Computed values

Compound; Space group; System; Theory; Calculated band gap [eV]
IrCo3Si4; R3; -3% biaxial strain in the (0001) plane; PW91; 0.00